compound	case	method	remark	result
β-Si3N4(0001) with surface group densities of 6.0 nm⁻² for NH2 and 6.0 nm⁻² for NH	etch step (*N)2(*NH)Si(OCH3) + HCl(g) → (*N)2(*NH)SiCl + CH3OH(g) (HCl replacing OCH3), 1.50 nm² supercell	HSE06-D3(BJ)//r2SCAN+rVV10 with a CCSD(T) cluster correction	r2SCAN+rVV10 missed its lab check on barriers; a higher saddle may lie on the way; a proton is already shared or passed in the adsorbed state; the saddle may be that of another motion	E_act (adsorbed reactants → TS) 2.55 eV
clean AlN(000-1) with a 2×2 Al-adatom reconstruction	reaction N2H4(g) → NH2* + NH2* (dissociative adsorption; NH2 goes to the Al adatom and NH2 to the N rest atom) at an adatom and the nearest rest atom (bare Al and bare N), surface cell area 1.00 nm²	rev-vdW-DF2//r2SCAN+rVV10	r2SCAN+rVV10 missed its lab check on barriers	barrier height referenced to the adsorbed state 1.08 eV; apparent barrier referenced to separated reactants -0.94 eV; backward reaction barrier 2.09 eV
hydroxylated m-HfO2(-111) surface with 2.3 nm⁻² terminal and 2.3 nm⁻² bridging OH	reaction O-H* + AsCl3 → O-AsCl2* + HCl (first ligand exchange), 1.31 nm² surface cell	RPBE//r2SCAN+rVV10	r2SCAN+rVV10 missed its lab check on barriers; the reference surface relaxed to a lower form; the surface rearranged as it relaxed	E_act (adsorbed reactants → TS) 0.47 eV; E(TS) − E(separated reactants) 0.33 eV; reverse activation energy relative to the adsorbed products 0.27 eV; effective activation barrier E_eff (maximum height of any state above any preceding state, desorption included) 0.47 eV
otherwise H-covered cubic SiC(001)-2×1 (3C polytype)	reaction SiH2Cl* + H* → SiH2* + HCl(g) (elimination from an adsorbed fragment; the group's Cl leaves with the other site's H, and its Si atom bonds to that site) at the two atoms of one dimer (Si-SiH2Cl and Si-H), surface cell area 1.52 nm²	r2SCAN+rVV10	not checked against measurements; a higher saddle may lie on the way; other bonds change too	activation energy Ea 2.75 eV; reverse activation energy from the adsorbed products 0.27 eV
α-quartz SiO2(0001) surface with 9.7 geminal OH groups per nm²	etch step (*O)SiF3 + HCl(g) + NH3(g) → *OH + NH3(g) + SiClF3(g) (HCl breaking the last Si-O back bond, with NH3 as the proton's relay; once the site has reacted with 1 HF), 1.44 nm² supercell	rev-vdW-DF2//r2SCAN+rVV10	r2SCAN+rVV10 missed its lab check on barriers; a barrierless path may exist; a higher saddle may lie on the way; a proton is already shared or passed in the adsorbed state; the saddle covers only a later part of the step	E_act (adsorbed reactants → TS) 1.63 eV; ΔE_overall (maximum of later-state minus earlier-state energy, incl. desorption) 1.63 eV
clean InP(111)A-2×2	reaction Zn(CH3)2(g) → ZnCH3* + CH3* (dissociative adsorption; ZnCH3 goes to the P atom and CH3 to the In atom) at two bonded surface atoms (bare In and bare P), 1.80 nm² cell	r2SCAN+rVV10	this method missed its lab check on barriers	barrier height referenced to the adsorbed state 0.04 eV; apparent barrier referenced to separated reactants -0.51 eV; backward reaction barrier 1.37 eV; energetic span of the reaction path (largest rise from any state to a later one) 0.04 eV
GaAs (110) (clean surface, in-plane strain +3.0%)	reaction AsH3(g) → AsH2* + H* (dissociative adsorption; AsH2 goes to the Ga atom and H to the As atom) at two bonded surface atoms (bare Ga and bare As), surface cell area 1.44 nm²	r2SCAN+rVV10	this method missed its lab check on barriers	barrier height referenced to the adsorbed state 1.10 eV; apparent barrier referenced to separated reactants 0.44 eV; backward reaction barrier 1.25 eV
clean TaC(100)	etch step HF(g) → F (on 1 Ta) + H (on 1 C) (HF breaking its H-F bond), surface unit cell of 1.29 nm²	rev-vdW-DF2//r2SCAN+rVV10	not checked against measurements	E(TS) − E(adsorbed state) 0.06 eV; energy of the TS referenced to the separated reactants -0.37 eV; backward reaction barrier 0.82 eV
otherwise clean Si0.5Ge0.5(001)-2×1 with its in-plane lattice constant fixed to that of Si (strain −2.0%)	reaction BCl* → B* + Cl* (decomposition of an adsorbed fragment; the group's Cl moves to a surface Ge atom that is bonded to its site) bridging neighbouring atoms of two dimers in one row (Si and Si), surface cell area 2.36 nm²	r2SCAN+rVV10	this method missed its lab check on barriers; a state with two lone dangling bonds may have a lower, spin-polarized form; one random arrangement of the alloy; the reference surface relaxed to a lower form	activation energy Ea 1.39 eV; backward reaction barrier 0.98 eV
fivefold-coordinated site on ScF3(100)	ligand transfer F* + SiHCl(CH3)2 → Cl* + SiHF(CH3)2, which hands Cl to a top Sc atom (originally bonded to 5 F), surface unit cell of 1.62 nm²	ωB97M-V//r2SCAN+rVV10	r2SCAN+rVV10 missed its lab check on barriers; a lower path may exist	E(TS) − E(adsorbed state) 0.64 eV; energy of the TS referenced to the separated reactants -0.39 eV; reverse activation energy from the adsorbed products 0.71 eV
Ge(100)-(2×1):H,SH in which every dimer carries one SH and one H and every SH sits on the same side of the row	etch step (*Ge)2(*GeH)Ge(SH) + HF(g) + HF(g) → (*Ge)2GeF(SH) + *GeH2 + HF(g) (HF breaking the Ge-Ge dimer bond, with a second HF as the proton's relay), Ge site with initial Ge–S 2.26 Å and Ge–Ge 2.45/2.46/2.50 Å, 1.28 nm² cell	r2SCAN+rVV10	this method missed its lab check on barriers; the relay never takes the proton	E(TS) − E(adsorbed state) 1.75 eV; energy of the TS referenced to the separated reactants 0.71 eV; reverse activation energy from the adsorbed products 1.61 eV
α-Al2O3(0001) surface, hydroxylated to 5.1 terminal OH nm⁻² and 5.1 bridging OH nm⁻²	reaction O-H* + SiH3(NiPr2) → O-SiH3* + HNiPr2 (first ligand exchange), surface cell area 1.37 nm²	HSE06-D3(BJ)//r2SCAN+rVV10	r2SCAN+rVV10 missed its lab check on barriers	barrier height referenced to the adsorbed state 0.77 eV; apparent barrier referenced to separated reactants -0.02 eV; reverse activation energy from the adsorbed products 1.47 eV; ΔE‡_overall, largest rise from any state to a subsequent one, desorption step included 0.77 eV
hydroxylated anatase TiO2(001), with 4.7 terminal OH per nm²	reaction O-Ti(OEt)3* + H2O → O-Ti(OH)(OEt)2* + EtOH (co-reactant's ligand exchange; following O-H* + Ti(OEt)4 → O-Ti(OEt)3* + EtOH; the grafted Ti is bonded to one O and one OH of the surface), 1.28 nm² cell	RPBE//r2SCAN+rVV10	r2SCAN+rVV10 missed its lab check on barriers	barrier height referenced to the adsorbed state 0.46 eV; apparent barrier referenced to separated reactants 0.68 eV; reverse activation energy from the adsorbed products 0.94 eV; ΔE‡_overall, largest rise from any state to a subsequent one, desorption step included 0.68 eV
fluorinated β-Ga2O3(010), with 2.9 terminal F and 8.7 bridging F per nm²	etch step *GaF3 + *O + HF(g) + H2O(g) → *GaF3-F + *O-H + H2O(g) (HF splitting its H-F bond over GaF3 and O, with H2O as the proton's relay), 1.37 nm² cell	rev-vdW-DF2//r2SCAN+rVV10	not checked against measurements; a barrierless path may exist; a higher saddle may lie on the way; the saddle covers only a later part of the step; the surface is metastable, as it has a lower form	E_act (adsorbed reactants → TS) 0.81 eV; ΔE‡ measured from the separated reactants -1.56 eV; ΔE_overall (maximum of later-state minus earlier-state energy, incl. desorption) 1.65 eV
GaN(0001), 3/4 OH- and 1/4 H2O-terminated at the surface Ga atoms	reaction O-H* + WF6 → O-WF5* + HF (first ligand exchange), surface cell area 1.05 nm²	HSE06-D3(BJ)//r2SCAN+rVV10	r2SCAN+rVV10 missed its lab check on barriers; a higher saddle may lie on the way; other bonds change too; the polar slab has an unscreened field	barrier height referenced to the adsorbed state 1.13 eV; apparent barrier referenced to separated reactants -0.58 eV; activation energy of the reverse reaction starting from an intermediate 1.16 eV; ΔE‡_overall, largest rise from any state to a subsequent one, desorption step included 1.13 eV
porous organosilicate glass (SiCOH) with two methyl groups to three Si (modelled as Si27C18O45H54)	reaction Si-CH3 + CH3OH → Si-OCH3 + CH4 of one molecule with one Si-CH3 bond, at the bond with the lowest transition state found	r2SCAN on r2SCAN+rVV10 geometries	barely checked against measurements; the glass is a bond-switching model; probably about 0.2 eV too low, to judge by coupled cluster on molecules	barrier to reaction from the molecule's energetically most favourable state beside the bond 2.07 eV
H-covered Ge(001)-2×1	reaction AsH3(g) + H* → AsH2* + H2(g) (exchange with a surface group; the two bonds swap partners) at a surface Sn atom next to Ge, surface cell area 2.56 nm²	rev-vdW-DF2//r2SCAN+rVV10	not checked against measurements	barrier height referenced to the adsorbed state 1.28 eV; apparent barrier referenced to separated reactants 1.10 eV; reverse activation energy from the adsorbed products 1.83 eV; ΔE‡_overall, largest rise from any state to a subsequent one, desorption step included 1.28 eV
Ru(10-10) with 6.5×10¹⁴ cm⁻² Cl adsorbed on the terrace	etch step *RuO2 + *Cl → RuO2Cl(g) (the Ru is an adatom, and takes Cl from the terrace), surface unit cell of 0.92 nm²	r2SCAN+rVV10	not checked against measurements; r2SCAN+rVV10's magnetism here may be an artefact	energy barrier 0.52 eV; reverse activation energy from the adsorbed products 0.19 eV
hydroxylated rutile-phase SnO2(110) bearing 4.7 terminal and 4.7 bridging OH groups per nm²	reaction O-Sn(tBu)(NMe2)2* + H2O → O-Sn(tBu)(NMe2)(OH)* + HNMe2 (co-reactant's ligand exchange; following O-H* + Sn(tBu)(NMe2)3 → O-Sn(tBu)(NMe2)2* + HNMe2; the grafted Sn is bonded to one O of the surface), surface cell area 1.29 nm²	RPBE//r2SCAN+rVV10	r2SCAN+rVV10 missed its lab check on barriers; a lower path may exist; sensitive to the slab's thickness	barrier height referenced to the adsorbed state 0.57 eV; apparent barrier referenced to separated reactants 0.40 eV
otherwise unpassivated GaSb(110) surface	reaction SH* → S* + H* (decomposition of an adsorbed fragment; the group's H moves to a surface Sb atom that is three or more bonds from its site, and its S atom bonds to a surface Sb atom that is bonded to its site) at two bonded surface atoms (Ga-SH and Sb-H), surface cell area 1.58 nm²	rev-vdW-DF2//r2SCAN+rVV10	r2SCAN+rVV10 missed its lab check on barriers	activation energy Ea 1.62 eV; backward reaction barrier 0.10 eV
bare Ag(111) facet	reaction N2H4 → NHNH2* + H* (dissociative adsorption), surface cell area 1.15 nm²	rev-vdW-DF2//r2SCAN+rVV10	r2SCAN+rVV10 missed its lab check on barriers	barrier height referenced to the adsorbed state 1.69 eV; apparent barrier referenced to separated reactants 1.11 eV; backward reaction barrier 0.28 eV
TiN(111) with a full monolayer of NH in the next-layer N positions	reaction N-TiF3* + NH3 → N-TiF2(NH2)* + HF (co-reactant's ligand exchange; following N-H* + TiF4 → N-TiF3* + HF; the grafted Ti is bonded to one N of the surface), surface cell area 0.93 nm²	r2SCAN+rVV10	this method missed its lab check on barriers	barrier height referenced to the adsorbed state 1.32 eV; apparent barrier referenced to separated reactants 0.76 eV; reverse activation energy from the adsorbed products 0.14 eV; ΔE‡_overall, largest rise from any state to a subsequent one, desorption step included 1.87 eV
otherwise H-covered 2×1 surface of diamond(001)	reaction H(g) + SiH2Cl* → SiH2* + HCl(g) (abstraction by a radical) at a surface C atom, adjacent C-H group, surface supercell of 1.01 nm²	ωB97M-V//r2SCAN+rVV10 with a CCSD(T) cluster correction	r2SCAN+rVV10 missed its lab check on barriers	barrier height referenced to the adsorbed state 0.83 eV; apparent barrier referenced to separated reactants 0.85 eV; reverse activation energy from the adsorbed products 0.69 eV; ΔE‡_overall, largest rise from any state to a subsequent one, desorption step included 0.85 eV
Si(100)-(2×1):H (one H per dimer atom)	reaction Si-H* + Cu(hfac)(vtms) → Si-Cu(vtms)* + Hhfac (ligand exchange on a hydrogen-ended surface; vtms = vinyltrimethylsilane), 1.18 nm² surface cell	r2SCAN+rVV10	not checked against measurements; crowded by its periodic images	E_act (adsorbed reactants → TS) 0.99 eV; E(TS) − E(separated reactants) 0.19 eV; reverse activation energy relative to the adsorbed products 0.13 eV